DFT results

We ran r2SCAN on Ca₅As₂OS (Cmc2₁) and found that its quadrupole coupling size (S) is 2.10 MHz and its highest NQR line (S) is 1.19 MHz.
We ran r2SCAN+rVV10 on Na3Tl3HgBr8 (R-3m) and found that its distance to the next valence band is 0.37 eV.
We ran r2SCAN shifted to the HSE06 gap on TlAcBi₂O₆ (R3) and found that its refractive index at 589 nm (across c) is 2.49 and its refractive index at 589 nm (along c) is 2.37.
We ran r2SCAN on Cd3ZnO4 (Pmn21) and found that its mean Bader charge (Cd) is 1.21 e, its mean Bader charge (Zn) is 1.28 e and its mean Bader charge (O) is -1.23 e.
When BaMgRhIn2 (P4/mmm) is calculated with r2SCAN, the interband ε2 (3 eV) is 13 and the interband ε2 (5 eV) is 4.7.
We ran r2SCAN on NaAgBi₂S₄ (I-4m2) and found that its electron mass (in the ab plane) is 0.15 m_e and its electron mass (along c) is 1.8 m_e.
When KNiIrBr₆ (P312) is calculated with r2SCAN+U+rVV10, the electrons per atom (filled shells, Br 4p) is 5.4 and the band centre from the valence band top (filled shells, Br 4p) is -2.72 eV.
We ran r2SCAN on Mn₂Ni₃Ir₃ (Pmmm) and found that its states at the Fermi level is 0.86 per eV per atom.